Calculated properties

NiTiZr$_{2}$Si$_{4}$ (Pm)
functional: r²SCAN+rVV10
density of states within about 0.4 eV of the Fermi level: 0.476 states/eV per atom

WVS4 (P-6m2), In substituting for V, 1 in 4
functional: DFT-LDA
density of states within about 0.4 eV of the Fermi level: 0.418 states/eV per atom
spin polarisation near the Fermi level: 5.70 %
net spin moment of the cell: 0.958 μB
largest spin moment on one atom: 0.282 μB

TaMo3S8 (Imm2), Sb substituting for S (site 1 of 4), 6.25% Sb
functional: GFN1-xTB (tight binding)
remark: doubtful: this method may have relaxed the cell to another structure than the given one
density of states within about 0.4 eV of the Fermi level: 0.403 states/eV per atom

L12 Pd3Pt (Pm-3m)
functional: GGA-PBEsol
density of states within about 0.4 eV of the Fermi level: 1.556 states/eV per atom

NbW2Mo2C5 (P3m1), neutral W-on-Nb antisite, 40-atom cell
functional: GGA-PBEsol
density of states within about 0.4 eV of the Fermi level: 0.298 states/eV per atom

Hg$_{3}$Zr (Pm$\bar{3}$m), copper-on-zirconium substitution, 1 in 8
functional: GGA-PBE
remark: doubtful
density of states within about 0.4 eV of the Fermi level: 0.650 states/eV per atom

Mo$_{3}$TiN$_{2}$ (Imm2)
functional: GGA-PBE
density of states within about 0.4 eV of the Fermi level: 0.473 states/eV per atom

NbTaTi2O8 (C2/m)
functional: LAK
remark: doubtful
density of states within about 0.4 eV of the Fermi level: 0.349 states/eV per atom
spin polarisation near the Fermi level: 70.17 %

rock-salt tin antimonide, neutral antimony on the tin site, 32-atom cell
functional: r²SCAN
density of states within about 0.4 eV of the Fermi level: 0.427 states/eV per atom

PdRuSi$_{4}$ (R$\bar{3}$m)
functional: GGA-PBE
remark: doubtful
density of states within about 0.4 eV of the Fermi level: 0.362 states/eV per atom

SnIn$_{2}$Au$_{2}$Sb (Amm2)
functional: r²SCAN
density of states within about 0.4 eV of the Fermi level: 0.373 states/eV per atom

AgLi$_{3}$ (Fm$\bar{3}$m)
functional: WC
density of states within about 0.4 eV of the Fermi level: 0.366 states/eV per atom

WSiC$_{2}$ (P3m1), neutral tungsten on the silicon site (site 1 of 2), 32-atom cell
functional: r²SCAN
density of states within about 0.4 eV of the Fermi level: 0.313 states/eV per atom

Ti$_{3}$WC$_{4}$ (R$\bar{3}$m), molybdenum-on-titanium substitution (site 2 of 2), 1 in 12
functional: GGA-PBE
density of states within about 0.4 eV of the Fermi level: 0.331 states/eV per atom

TiNbCuAl5 (P4/mmm), neutral Al-on-Ti antisite, 32-atom cell
functional: GGA-PBEsol
density of states within about 0.4 eV of the Fermi level: 0.533 states/eV per atom

Ti3NbC2 (Imm2), Ta substituting for Ti (site 2 of 3), 8.33% Ta
functional: r²SCAN
density of states within about 0.4 eV of the Fermi level: 0.597 states/eV per atom

TaMo$_{2}$WN$_{4}$ (P$\bar{6}$m2), tin-on-molybdenum substitution, 1 in 8
functional: optB88-vdW
density of states within about 0.4 eV of the Fermi level: 0.333 states/eV per atom

Hf2CO (R-3m), Ta substituting for Hf, 1 in 14
functional: r²SCAN
density of states within about 0.4 eV of the Fermi level: 0.270 states/eV per atom

VTa$_{2}$C$_{3}$ (I4/mmm), scandium-on-tantalum substitution, 25% Sc
functional: GGA-PBEsol
density of states within about 0.4 eV of the Fermi level: 0.423 states/eV per atom

anti-CdI2-type silver subfluoride, sodium-on-silver substitution, 5.56% Na
functional: GGA-PBE
remark: doubtful: the k-mesh, or the interpolation on it, may be too coarse
density of states within about 0.4 eV of the Fermi level: 0.122 states/eV per atom

Zr$_{4}$CN$_{3}$ (Pm$\bar{3}$m)
functional: GGA-PBE
density of states within about 0.4 eV of the Fermi level: 0.286 states/eV per atom

LaBi2 (Cmce), Zr substituting for La, 1 in 8
functional: GGA-PBE
density of states within about 0.4 eV of the Fermi level: 0.410 states/eV per atom

SnTiS$_{4}$ (P2/m)
functional: PBE+D3(BJ)
density of states within about 0.4 eV of the Fermi level: 0.195 states/eV per atom

Ni$_{3}$CoSi$_{8}$ (Cmmm)
functional: GGA-PBE
density of states within about 0.4 eV of the Fermi level: 0.196 states/eV per atom

ordered Hf$_{0.25}$Ti$_{0.75}$N (R$\bar{3}$m), neutral titanium-site vacancy (site 1 of 2), 32-atom cell
functional: r²SCAN
density of states within about 0.4 eV of the Fermi level: 0.335 states/eV per atom

Ta$_{2}$ZrC$_{3}$ (P2$_{1}$/m)
functional: r²SCAN+D3(BJ)-ATM
density of states within about 0.4 eV of the Fermi level: 0.268 states/eV per atom

FeNi (Fmmm), neutral nickel-site vacancy (next to 7 Fe and 5 Ni), 32-atom cell
functional: r²SCAN
density of states within about 0.4 eV of the Fermi level: 0.709 states/eV per atom
spin polarisation near the Fermi level: -61.30 %
net spin moment of the cell: 54.8 μB
largest spin moment on one atom: 2.998 μB

Ru$_{2}$PbSrO$_{6}$ (I$\bar{4}$2m)
functional: r²SCAN
density of states within about 0.4 eV of the Fermi level: 0.323 states/eV per atom
spin polarisation near the Fermi level: -63.65 %
largest spin moment on one atom: 1.093 μB

nonacobalt octasulfide (Co$_{9}$S$_{8}$) (Fm$\bar{3}$m), nickel-on-cobalt substitution (6-fold site), 1 in 18
functional: DFT-LDA
density of states within about 0.4 eV of the Fermi level: 0.449 states/eV per atom

Al$_{4}$Sr (I4/mmm), calcium-on-strontium substitution, 1 in 5
functional: GGA-PBE
density of states within about 0.4 eV of the Fermi level: 0.297 states/eV per atom

Ti2RuNiSi2 (R-3m), neutral Si-on-Ni antisite, 24-atom cell
functional: DFT-LDA
density of states within about 0.4 eV of the Fermi level: 0.546 states/eV per atom

Heusler TiFe2Sn (Fm-3m), neutral Sn-on-Ti antisite, 32-atom cell
functional: rSCAN
density of states within about 0.4 eV of the Fermi level: 0.330 states/eV per atom